Calculated properties

[r²SCAN] Mn2Sb3Te in Pm, No. 6, (101) slab, outermost layer half a layer of Te, subsurface Sb: averaged surface energy E_surf = 0.73 J/m², tensile surface stress averaged over both faces and all in-plane directions = 0.9 N/m
[r²SCAN] YbRh2Ge2 in I4/mmm, (101) surface, ending in Rh over Ge and, on the other side, ending in Yb over Rh: averaged surface energy E_surf = 1.67 J/m², tensile surface stress averaged over both faces and all in-plane directions = 0.7 N/m
[r²SCAN] Y3Au3Sb4 in I-43d, No. 220, (110) slab, outermost layer 2 Sb, subsurface YAu and, on the other side, outermost layer YAu, subsurface Sb: averaged surface energy E_surf = 0.97 J/m², tensile surface stress averaged over both faces and all in-plane directions = 1.1 N/m
[r²SCAN] Hf2Pd2InBi in I-42d, No. 122, (001) slab, outermost layer 2 Pd, subsurface Hf2InBi and, on the other side, outermost layer Hf2InBi, subsurface 2 Pd: averaged surface energy E_surf = 1.70 J/m², tensile surface stress averaged over both faces and all in-plane directions = 1.9 N/m
[r²SCAN] LaTaGe3 in P6_3/mmc, No. 194, (0001) slab, outermost layer Ta, subsurface LaGe3 and, on the other side, outermost layer LaGe3, subsurface Ta: averaged surface energy E_surf = 1.40 J/m², tensile surface stress averaged over both faces and all in-plane directions = 0.6 N/m
[r²SCAN] HfTi2Ni4Sb4 in I-42m, No. 121, (101) slab, outermost layer Sb, subsurface Ni and, on the other side, outermost layer Ni, subsurface TiSb: averaged surface energy E_surf = 1.62 J/m², tensile surface stress averaged over both faces and all in-plane directions = 1.1 N/m
[r²SCAN] Y4MgAg2Zn in R-3m, (10-11) surface, ending in Y over Ag, Y and Zn and, on the other side, ending in Mg over Y: averaged surface energy E_surf = 1.18 J/m², tensile surface stress averaged over both faces and all in-plane directions = 1.1 N/m
[r²SCAN] μ-Nb6Co7 in R-3m, No. 166, (0001) slab, outermost layer 3 Co, subsurface Nb and, on the other side, outermost layer Nb, subsurface Co: averaged surface energy E_surf = 2.62 J/m², tensile surface stress averaged over both faces and all in-plane directions = 1.5 N/m
[r²SCAN] La4NiSn8 in Pmm2, No. 25, (010) slab, outermost layer La2Sn4, subsurface La2NiSn4 and, on the other side, outermost layer La2NiSn4, subsurface La2Sn4: averaged surface energy E_surf = 1.05 J/m², tensile surface stress averaged over both faces and all in-plane directions = 0.6 N/m
[r²SCAN] Ni7Si8 in P2/m, No. 10, (100) slab, outermost layer Ni, subsurface Ni and Si and, on the other side, outermost layer Ni, subsurface Si: averaged surface energy E_surf = 1.97 J/m², tensile surface stress averaged over both faces and all in-plane directions = 0.6 N/m
[r²SCAN+U] CoMoF6 in R-3, No. 148, (0001) slab, outermost layer 3 F, subsurface Mo and, on the other side, outermost layer Co, subsurface 3 F: averaged surface energy E_surf = 0.59 J/m², E − E_VBM of occupied surface states = 0.59 eV, tensile surface stress averaged over both faces and all in-plane directions = -1.6 N/m
[r²SCAN] BaGaN in C2/m, No. 12, (001) slab, outermost layer half a layer of Ba, subsurface N and, on the other side, outermost layer half a layer of Ba, subsurface 2 Ga: averaged surface energy E_surf = 0.87 J/m², tensile surface stress averaged over both faces and all in-plane directions = 0.1 N/m
[r²SCAN] Sc6Zr2O in C2/m, No. 12, (201) slab, outermost layer Sc, subsurface 2 Sc and, on the other side, outermost layer Zr, subsurface Sc2O: averaged surface energy E_surf = 1.25 J/m², tensile surface stress averaged over both faces and all in-plane directions = 0.9 N/m
[r²SCAN] BaHg in Pm-3m, (100) surface, ending in Ba over Hg and, on the other side, ending in Hg over Ba: averaged surface energy E_surf = 0.62 J/m², tensile surface stress averaged over both faces and all in-plane directions = -0.1 N/m
[r²SCAN+rVV10] Na2YbCdSb2 in Pmc21, (011) surface, ending in Na over Sb and, on the other side, ending in Na over Yb: averaged surface energy E_surf = 0.63 J/m², tensile surface stress averaged over both faces and all in-plane directions = 0.0 N/m
[r²SCAN+rVV10] Cu2CdSnTe3Se in Cm, (010) surface, ending in CdSnTeSe over Cu and, on the other side, ending in Cu over 2 Te: averaged surface energy E_surf = 0.51 J/m², tensile surface stress averaged over both faces and all in-plane directions = 0.7 N/m